Q: What does r²SCAN+rVV10 give for a surface Zn atom (bonded to 3 O, and to O of the adsorbate; 1.3 Å below the adsorbate-free surface's top heavy atom; one of 2 alike) beside intact adsorbed CO2 on hydroxylated wurtzite ZnO(0001), with 5.6 bridging OH per nm² (coverage 0.92 per nm²) (remark: the slab has an unscreened polarization field; a bond of the surface opens)?
A: The smallest bond length d(Zn–O) is 1.93 Å, the longest Zn–O bond is 1.99 Å and the d(Zn–O_ads) is 2.00 Å.

Task: estimate the r²SCAN+rVV10 result for a Zn atom (bonded to 5 O and Sn of the surface) of the adsorbed product of the step O-H* + O-ZnEt* → (O)2Zn* + C2H6 (earlier: ZnEt2 binds at O-H and loses Et as C2H6) on rutile SnO2(110) bearing terminal and bridging OH at 4.7 and 4.7 nm⁻² respectively (coverage 0.78 per nm²) (remark: the product may have lower forms).
Answer: minimum adsorbate–substrate bond length d(Zn–O) 2.02 Å, maximum Zn–O bond distance to the substrate 2.17 Å, bond length between adsorbate Zn and surface Sn 2.73 Å and height above the topmost non-hydrogen atom of the adsorbate-free surface 0.0 Å